Calculated properties

Crystal & Functional & Remark & Kubo–Greenwood ρ$_{dc}$ at room temperature [μΩ cm] \\
\hline
amorphous Mg$_7$Cu$_3$ alloy & r²SCAN & a learned potential made the glass & 62.8 \\
amorphous Ni63Al29Ta8 & r²SCAN & a learned potential made the glass; some cells are partly ordered & 138 \\
amorphous Hf58Cu42 & r²SCAN & a learned potential made the glass & 187 \\
amorphous Ta51Ti49 & r²SCAN & a learned potential made the glass; some cells are partly ordered & 150 \\
amorphous tungsten-iridium alloy (63 at.% W and 37 at.% Ir) & r²SCAN & a learned potential made the glass; some cells are partly ordered & 151 \\
amorphous Ca$_7$Ti$_2$La alloy & r²SCAN & a learned potential made the glass; the alloy has partly unmixed; some cells are partly ordered & 135 \\
amorphous nickel-gold-phosphorus alloy (44 at.% Ni, 31 at.% Au and 25 at.% P) & r²SCAN & a learned potential made the glass; the alloy has partly unmixed & 154 \\
amorphous tantalum-copper alloy (62 at.% Ta and 38 at.% Cu) & r²SCAN & a learned potential made the glass; some cells are partly ordered & 153 \\
amorphous Zr54Ti24Ni22 & r²SCAN & a learned potential made the glass & 166 \\
amorphous molybdenum-nickel-phosphorus alloy (68 at.% Mo, 18 at.% Ni and 14 at.% P) & r²SCAN & a learned potential made the glass & 139 \\
amorphous nickel-titanium-tantalum-nitrogen (68 at.% Ni, 12 at.% Ti, 11 at.% Ta and 9 at.% N) & r²SCAN & a learned potential made the glass & 165 \\
amorphous tungsten-molybdenum alloy (55 at.% W and 45 at.% Mo) & r²SCAN & a learned potential made the glass; some cells are partly ordered & 111 \\
amorphous molybdenum-tantalum-silicon alloy (50 at.% Mo, 18 at.% Ta and 32 at.% Si) & r²SCAN & a learned potential made the glass & 174 \\
amorphous tantalum-nickel alloy (51 at.% Ta and 49 at.% Ni) & r²SCAN & a learned potential made the glass & 154 \\
amorphous nickel-hafnium-zirconium alloy (55 at.% Ni, 25 at.% Hf and 20 at.% Zr) & r²SCAN & a learned potential made the glass & 179 \\
amorphous zirconium-copper-nickel-niobium-titanium alloy (30 at.% Zr, 20 at.% Cu, 20 at.% Ni, 15 at.% Nb and 15 at.% Ti) & r²SCAN & a learned potential made the glass & 167 \\